First-principles data

Within DFT (r2SCAN), orthorhombic In2Ga3Sb5 [Imm2] (uniaxial [100] strain of -3.6%, laterally clamped) is found to have a mean distance to the nearest neighbour of 2.664 Å, a shortest distance from Ga to its first shell of neighbours of 2.635 Å and a longest distance from Ga to its first shell of neighbours of 2.651 Å. Within DFT (PBEsol), trigonal Au2AgSn2 [P3m1] (constrained to the Pd2AgSn2 lattice) is found to have a mean distance to the nearest neighbour of 2.651 Å and a mean distance from the Au site to its 11 nearest neighbours of 2.882 Å. orthorhombic Sc3Fe2Si3 [Cmcm] (strained +3.38% in shear between [100] and [010]) was studied in DFT-LDA, where its mean distance to the nearest neighbour equals 2.419 Å, its shortest distance from Si to its first shell of neighbours equals 2.211 Å and its longest distance from Si to its first shell of neighbours equals 3.021 Å. Ca2HfVO6 [P4/mmm] (on the lattice of Ca2TiVO6) was studied in DFT (PBEsol), where its mean distance to the nearest neighbour equals 2.009 Å and its mean distance from the Hf site to its 6 nearest neighbours equals 1.932 Å. An ultrathin sheet of PbSnO2 (isotropic in-plane strain of +1.6%) was studied in DFT (PBE), where its mean distance to the nearest neighbour equals 2.231 Å, its height between the outermost atoms equals 2.405 Å, its shortest distance from Pb to its first shell of neighbours equals 2.361 Å and its longest distance from Pb to its first shell of neighbours equals 2.388 Å. Within r2SCAN+D3(BJ), rhombohedral HgGaSSe [R3m] (constrained to the InGaSSe lattice) is found to have a mean distance to the nearest neighbour of 2.505 Å and a mean distance from the Hg site to its 4 nearest neighbours of 2.603 Å. Within DFT (PBE), HfSiO4 [P-4m2] (remark: doubtful) is found to have a mean distance to the nearest neighbour of 1.878 Å, a lattice constant c of 5.629 Å and a mean distance from the Si site to its 4 nearest neighbours of 1.814 Å. Within DFT (PBE), cubic VPd2Pb [Fm-3m] (constrained to the VNi2Pb lattice) is found to have a mean distance to the nearest neighbour of 2.673 Å and a mean distance from the Pd site to its 8 nearest neighbours of 2.673 Å. Within r2SCAN+D3(BJ), orthorhombic WMo3S8 [Imm2] (uniaxial [001] strain of -3%, laterally clamped) is found to have a mean distance to the nearest neighbour of 2.377 Å, a shortest distance from Mo to its first shell of neighbours of 2.376 Å and a longest distance from Mo to its first shell of neighbours of 2.398 Å. rhombohedral SrCeH6 [R-3m] (strained +2.25% in shear between [0001] and [1-100]) was studied in DFT (PBEsol), where its mean distance to the nearest neighbour equals 2.119 Å, its shortest distance from Ce to its first shell of neighbours equals 2.242 Å and its longest distance from Ce to its first shell of neighbours equals 2.469 Å. monoclinic InCuH2O2 [C2] (constrained to the NaCuH2O2 lattice) was studied in DFT (PBEsol), where its mean distance to the nearest neighbour equals 1.368 Å and its mean distance from the In site to its 4 nearest neighbours equals 2.296 Å. Within DFT (r2SCAN), orthorhombic zinc orthostannate (Zn2SnO4) [Pbam] (ε_biax = +1% in the (001) plane, all other strains zero) is found to have a mean distance to the nearest neighbour of 1.969 Å, a shortest distance from O to its first shell of neighbours of 1.942 Å and a longest distance from O to its first shell of neighbours of 2.143 Å.